DFT results

## AuCuIn2O4 (C2/m), (010) surface plane, thickness t = 8.3 Å
PBEsol results
surface energy γ: 0.96 J/m²

## MgZnSi2O6 (I222)
SevenNet-0 (machine-learned potential) results
formation energy per atom: -2.55 eV/atom

## AlPO4 (aluminium phosphate) (I-4), Ga_Al, site fraction 1/5
PBE results
remark: doubtful: it includes the strain energy of another functional's geometry
substitution energy E_sub: 3.30 eV

## TiPBr (P3m1), sheet, number of layers: 3
PET-OMat-S+D3(BJ) (machine-learned potential) results
cleavage energy Ecl: 0.51 J/m²

## NbTi3O8 (Cmmm), V_Ti⁰ (site 2 of 2), supercell size: 24 atoms
r2SCAN results
remark: doubtful: the average over energy may be far from the value at the Fermi level itself, and can even change the other way
density of states within about 0.4 eV of the Fermi energy: 0.495 states/eV per atom

## Mo4GaSe8 (F-43m), (001) surface, 5.1 Å film
SevenNet-l3i5 (machine-learned potential) results
surface energy γ: 0.24 J/m²

## GaAlAsSb (Pmm2), Ti_Al, biaxial ε∥ = -3% on (001) ≡ {001}_tet, 25% Ti
PBE results
unit-cell edge length a: 4.103 angstrom
cell length b: 4.110 angstrom
unit cell dimension c: 6.210 angstrom
average bond length at the dopant site (4 nearest neighbors): 2.590 angstrom
ΔV/V (per-atom volumes): 1.155 %

## C54 titanium digermanide (Fddd), (100) surface plane, thickness t = 6.2 Å
PBEsol results
WF: 4.08 eV